Computed values

Formula & Space group & Case & Method & ΔE_sub [eV] \\
\hline
Ga6PAs3Sb2 & C2, #5 & In incorporated on the Ga sublattice (InGa) (next to 2 As, 1 P and 1 Sb), substitution level 1/24 & SevenNet-l3i5 (machine-learned potential) & 0.2 \\